Task: estimate the PBEsol result for Ba2TiNbO6 in Fm-3m.
Answer: formation energy per atom -3.09 eV per atom

Task: estimate the PBE result for neutral antisite Si on the N sublattice (Si_N) (site 2 of 4) in MgZnSi₂N₄ in No. 4 (32-site supercell).
Answer: M_tot per cell 1 μ_B and largest on-site spin moment 0.145 μ_B